First-principles data

freestanding (001)-oriented ZrO₂ thin film 4 cation layers thick, cut from the ferroelectric orthorhombic Pca2_1 phase, polar axis ∥ c, H₂O coverage of 2 per 27 Å² cell on each face, face signs from as-cut P by HSE06 on r2SCAN+rVV10 geometries (remark: not checked against measurements; the film left that phase as it relaxed, and what it became depends on the search) -> slab energy in excess of the bulk crystal and free H₂O at 0 K, divided by the total area of both surfaces -0.131 J/m^2, E_form from bulk monoclinic P21/c and free molecular H₂O at 0 K 8.2 meV per cation
a free-standing (111) film of 2 cation layers cut from polar orthorhombic (Pca21) Hf0.5Zr0.5O2, polar axis c, Hf and Zr in alternate planes, with 4 H2O taken up on each face per 45 Å² cell by LDA on r2SCAN+rVV10 geometries (remark: not checked against measurements; includes the effect of the field from its faces' net charge) -> slab energy in excess of the bulk crystal and free H₂O at 0 K, divided by the total area of both surfaces -0.679 J/m^2, E_form from bulk monoclinic P21/c and free molecular H₂O at 0 K -437.6 meV per cation
freestanding (101)-oriented HfO₂ thin film 8 cation layers thick, cut from the ferroelectric orthorhombic Pca2_1 phase, polar axis along c, 1 NH₃ adsorbed on each surface per 36 Å² cell by r2SCAN on r2SCAN+rVV10 geometries (remark: not checked against measurements; includes the effect of the field from its faces' net charge; it may have no barrier to the lower form; only metastable) -> slab energy in excess of the bulk crystal and free NH₃ at 0 K, divided by the total area of both surfaces 1.325 J/m^2, E_form from bulk monoclinic P21/c and free molecular NH₃ at 0 K 438.0 meV per cation, average adsorption energy E_ads per NH₃ molecule, referenced to the clean slab (negative if favourable) -1.756 eV